| Formula | Symmetry | Functional | DOS near E_F (about ±0.4 eV) [states/eV per atom] |
|---|---|---|---|
| In3AlN3As | P3m1 | optB86b-vdW | 0.072 |